Compound  Case  Functional  Remark  Result
(0001)-oriented α-Al$_2$O$_3$ with a hydroxylated surface (15.3 bridging OH sites/nm²)  gain peak (mostly the O-H stretch of hydrogen-bonded OH bonded to two Al; the lower in wavenumber of 2 such) in the infrared difference spectrum (after less before, reacting groups only, field normal to the surface, 20 cm-1 line width) of the step O-SiMe3* + ZnEt2 → O-ZnEt* + SiMe3Et (earlier: SiMe3(NMe2) binds at O-H and loses NMe2 as HNMe2), 1.4 nm² surface cell  r2SCAN+rVV10  such values missed their lab check in r2SCAN+rVV10; the product may have lower forms  harmonic vibrational wavenumber ν̃ 3497 cm^-1
amorphous SiO$_2$ with a surface OH density of 4.1 nm⁻²  band of the Si-O stretch of OH bonded to Si (mixed with the bend of OH bonded to Si; motion of the slab's own bonds; the higher in wavenumber of 2 such; one mode per cell) at the reacting site before the step O-H* + SiMe3(NEt2) → O-SiMe2(NEt2)* + CH4, 1.5 nm² surface cell  r2SCAN+rVV10  such values missed their lab check in r2SCAN+rVV10; one small patch, and a learned potential made the glass  harmonic vibrational wavenumber ν̃ 1063 cm^-1
indium(III) phosphide  ($\mathrm{V_{P}}$ + $\mathrm{Be_{In}}$) complex, charge 0, Cs symmetry, local vibrational mode: the highest of 9  HSE06 at r2SCAN's lattice  -  harmonic vibrational frequency (64-site supercell, single k-point) 562 cm^-1
bare Ru(0001)  band of the symmetric C-H stretch of CH3 bonded to N (one mode per cell) at the reacting site after the step NMe2* → NMe* + CH3* (earlier: NMe2 is adsorbed alone), 1.0 nm² cell  r2SCAN+rVV10  such values missed their lab check in r2SCAN+rVV10; the product may have lower forms  harmonic vibrational wavenumber ν̃ 2980 cm^-1; anharmonicity-corrected wavenumber (Morse model) 2847 cm^-1; harmonic wavenumber after deuteration (H → D) 2133 cm^-1
otherwise clean Si(001)-2×1, with its top layer of Ge  band of the twist of SiH2 bonded to two Ge (one mode per cell) at the reacting site before the step SiH2* → SiH* + H* (bridging neighbouring atoms of two dimers in one row (Ge and Ge)), 2.4 nm² surface cell  rev-vdW-DF2  -  harmonic vibrational wavenumber ν̃ 536 cm^-1
AlN(10-10) with 1 ML OH atop surface Al and 1 ML H atop surface N (one per site)  band of the bend of NH bonded to three Al (the lower in wavenumber of 2 such; one mode per cell) at the reacting site before the step O-H* + HfCl4 → O-HfCl3* + HCl, 0.9 nm² surface cell  HSE06-D3(BJ)  -  harmonic vibrational wavenumber ν̃ 952 cm^-1
cubic yttria  ($\mathrm{F_{O}}$ + $\mathrm{Al_{Y}}$) complex, charge 0, C1 symmetry, local vibrational mode: the highest of 2, mainly a stretch of O-Al  r2SCAN  its lab check passed, but had no case like this; may lie within the host's longitudinal optical band  ω$_{harm}$ 653 cm^-1; harmonic vibrational frequency with ¹⁸O substituted for ¹⁶O at an O site 1.82 Å from the defect Al atom 646 cm^-1
β-Si$_3$N$_4$(0001) functionalized with NH$_2$ at 6.0/nm² and NH at 6.0/nm²  band of the Si-N stretch of NH2 bonded to Si (2 modes per cell) at the reacting site after the step N-H* + HfCp(NMe2)3 → N-Hf(C5H5)(NMe2)2* + HNMe2, 1.5 nm² surface cell  r2SCAN+rVV10  such values missed their lab check in r2SCAN+rVV10; the product may have lower forms  mean harmonic wavenumber weighted by IR intensity 849 cm^-1; harmonic wavenumber after deuteration (H → D) 811 cm^-1
clean Mo(110)  band of the in-plane vibration of H bonded to three Mo (mixed with the up-and-down vibration of H bonded to three Mo; 2 modes per cell) at the reacting site before the step Me* + H* → CH4 (earlier: CH4 dissociates at a bond to H), 1.1 nm² surface cell  rev-vdW-DF2  such values missed their lab check in r2SCAN+rVV10  mean harmonic wavenumber weighted by IR intensity 821 cm^-1
CuAu-type GaInAs$_2$  ($\mathrm{V_{In}}$ + $\mathrm{Si_{In}}$) complex, In and Ga in alternate (001) planes (the real alloy is mostly random), charge -2, Cs symmetry, local vibrational mode: the highest of 3  PBEsol at r2SCAN's lattice  -  harmonic vibrational frequency (64-site supercell, single k-point) 363 cm^-1
zincblende SiGe  ($\mathrm{P_{Ge}}$ + $\mathrm{B_{Ge}}$) complex, an ordered alloy, charge 0, Cs symmetry, local vibrational mode: the 3rd highest of 10  HSE06 at r2SCAN's lattice  -  harmonic vibrational frequency (64-site supercell, single k-point) 572 cm^-1
Ge(100)-(2×1), with one OH and one H on each dimer, and every OH on the same side of the row  band of the torsion of CH3 bonded to C (mixed with the skeletal bend at N bonded to two C and Hf; skeletal bend at Hf bonded to three N and O; one mode per cell) at the reacting site after the step O-H* + Hf(NEtMe)4 → O-Hf(NEtMe)3* + HNEtMe, 1.3 nm² cell  rev-vdW-DF2  the product may have lower forms  harmonic vibrational wavenumber ν̃ 308 cm^-1